First-principles data

With MACE-MPA-0 (machine-learned potential), we obtain for rhombohedral Y6BiO12 (R-3, #148) (-3% (11-20) biaxial strain) a lowest zone-center optical phonon frequency (negative if imaginary) of 104.6 cm^-1.

Calculations on In3Ga3As2Sb4 (P3m1) with DFT-PBEsol yield a lowest zone-center optical phonon frequency (negative if imaginary) of 24.52 cm^-1.